| compound | case | theory | remark | ⁷⁵As nuclear quadrupole coupling constant [MHz] | net spin within the atom's Voronoi cell [electrons] |
|---|---|---|---|---|---|
| GaAs | Be<sub>Ga</sub>–V<sub>As</sub> pair, charge +1, spin 1/2, about Cs symmetry, nucleus: As with 4 Ga at 2.45 to 2.46 Å, 6.19 Å from the atom with the most spin | DD-PBE0 on HSE06 geometries | this charge is never the stable one | -4.50 | 0.013 |